Calculated properties

Q: What does RPBE molecular dynamics give for the Si PKA in hexagonal silicon carbide (space group P63mc, No. 186) (4H polytype, PKA on one of the inequivalent sites with 4 C nearest neighbors, 192-atom supercell at 0 K, recoil away from a bonded neighbor about 3° off that bond axis, 69° from the closest bond direction, 69° from the c axis, impact parameter 1.6 Å with the C atom 3.2 Å ahead) (remark: not checked against measurements)?
A: The TDE for any surviving defect is 28.4 eV.

Task: estimate the r2SCAN molecular dynamics result for the Si PKA in cubic silicon (space group Fd-3m, No. 227) (T = 0 K, 144 atoms, CN = 4 (Si), initial velocity along [0.78 0.26 1], 25° off the PKA→bonded neighbor vector, impact parameter b = 0.9 Å to Si 3.7 Å ahead) (remark: not checked against measurements; may be too low, as the damage wasn't relaxed).
Answer: TDE for any surviving defect 19.7 eV and displacement threshold energy Ed for creating a Frenkel pair of any atom 19.7 eV

Q: What does r2SCAN molecular dynamics give for the O PKA in alumina (corundum phase, 190 atoms, 0 K, recoil atom 4-fold coordinated by Al, initial velocity at ≈3° to [10-10] and 39° to the vector toward a coordinating atom, along a line passing 0.2 Å from the O atom 2.9 Å in front) (remark: this method missed its lab check in oxides)?
A: The TDE for any surviving defect is 53.8 eV and the displacement threshold energy Ed for creating a Frenkel pair of any atom is 53.8 eV.

Q: What does r2SCAN molecular dynamics give for a recoiling As atom in GaAs (space group F-43m) (bonded to 4 Ga, 144-atom cell at 0 K, kicked about 3° off [110], 33° from pointing at a bonded neighbour, on a line that passes 0.2 Å from the As atom 4.0 Å ahead) (remark: not checked against measurements)?
A: The TDE for any surviving defect is 26.0 eV and the displacement threshold energy Ed for creating a Frenkel pair of any atom is 26.0 eV.

Q: What does r2SCAN molecular dynamics give for the N PKA in hexagonal aluminum nitride (space group P63mc, No. 186) (wurtzite-type, 192-atom supercell at 0 K, recoil atom 4-fold coordinated by Al, launched along [-1 0.57 0.43 0.55], 33° from head-on with a bonding partner, Al atom 1.6 Å along the launch line and 1.0 Å off it) (remark: not checked against measurements)?
A: The TDE for any surviving defect is 19.7 eV and the displacement threshold energy Ed for creating a Frenkel pair of any atom is 19.7 eV.

Q: What does r2SCAN molecular dynamics give for the O PKA in hafnium oxide (monoclinic baddeleyite lattice (a < b < c, β = 99°), recoil atom with 4-fold Hf coordination, simulation box of 192 atoms at 0 K, initial velocity roughly 3° from [-100] and 43° from the vector to a bonded neighbor, along a line passing 1.2 Å from the O atom 2.2 Å in front) (remark: this method missed its lab check in oxides; may be off, as a trajectory didn't conserve energy well)?
A: The TDE for any surviving defect is 19.7 eV and the displacement threshold energy Ed for creating a Frenkel pair of any atom is 19.7 eV.

Q: What does r2SCAN molecular dynamics give for a recoiling Si atom in Si3N4 (β-Si3N4 structure, bonded to 4 N, 182-atom cell at 0 K, kicked along [-0.23 -0.31 0.54 1], 41° from pointing at a bonded neighbour, on a line that passes 0.8 Å from the N atom 3.8 Å ahead) (remark: not checked against measurements)?
A: The TDE for any surviving defect is 53.8 eV and the displacement threshold energy Ed for creating a Frenkel pair of any atom is 53.8 eV.

Q: What does RPBE molecular dynamics give for the C PKA in cubic carbon (space group Fd-3m, No. 227) (T = 0 K, 184 atoms, CN = 4 (C), initial velocity along [-1 -0.52 -0.09], 43° off the PKA→bonded neighbor vector, impact parameter b = 0.8 Å to C 2.4 Å ahead) (remark: not checked against measurements)?
A: The TDE for any surviving defect is 28.4 eV.

Task: estimate the r2SCAN molecular dynamics result for the O PKA in cubic magnesium oxide (space group Fm-3m, No. 225) (PKA bonded to 6 Mg, 184-atom supercell, T = 0 K, recoil about 3° off [110] and 44° from the direction to a bonded neighbor, impact parameter 0.2 Å with the O atom 3.0 Å ahead) (remark: this method missed its lab check in oxides).
Answer: TDE for any surviving defect 19.7 eV and displacement threshold energy Ed for creating a Frenkel pair of any atom 19.7 eV

Q: What does r2SCAN molecular dynamics give for a recoiling O atom in SiO2 (α-quartz structure, bonded to 2 Si, 180-atom cell at 0 K, kicked along [-0.78 1 -0.22 -0.16], 89° from pointing at a bonded neighbour, on a line that passes 0.8 Å from the O atom 3.5 Å ahead) (remark: this method missed its lab check in oxides)?
A: The TDE for any surviving defect is 12.5 eV and the displacement threshold energy Ed for creating a Frenkel pair of any atom is 12.5 eV.

Task: estimate the r2SCAN molecular dynamics result for the Si PKA in cubic SiGe (space group F-43m, No. 216) (T = 0 K, 144 atoms, CN = 4 (Ge), initial velocity along [-1 -0.72 0.65], 11° off the PKA→bonded neighbor vector, impact parameter b = 0.5 Å to Ge 2.4 Å ahead) (remark: not checked against measurements).
Answer: TDE for any surviving defect 19.7 eV and displacement threshold energy Ed for creating a Frenkel pair of any atom 19.7 eV